First-principles data

Task: estimate the r²SCAN+rVV10 result for C6H11NO3 (P21).
Answer: average QTAIM charge of C 0.52 e, average QTAIM charge of H 0.16 e, average QTAIM charge of O -1.25 e and average QTAIM charge of N -1.10 e

Task: estimate the r²SCAN result for Mg2MnN4Ta (P2/m).
Answer: per-atom electron population of the occupied Mn(3d) states 5.1, EF-referenced center of mass of the occupied Mn 3d partial DOS -3.94 eV, per-atom electron population of the occupied Ta(5d) states 2.7, EF-referenced center of mass of the occupied Ta 5d partial DOS -5.48 eV, per-atom electron population of the occupied N(2p) states 4.5 and EF-referenced center of mass of the occupied N 2p partial DOS -4.40 eV

Q: What does r²SCAN give for Mg2Sr2Zn15 (R-3m)?
A: The resistivity–mean free path product along the worst axis is 16.7 ×10⁻¹⁶ Ω m².

Q: What does HSE give for Ag3K2P2Rb (R-3m)?
A: The theoretical bandgap is 1.70 eV.